DFT results

MgCd2In2SiO8 (Cm) by DFT-LDA (remark: doubtful: it includes the strain energy of another functional's geometry) → energy of mixing from Cd3In2SiO8 and Mg3In2SiO8 in the Cm structure 4.467 meV/atom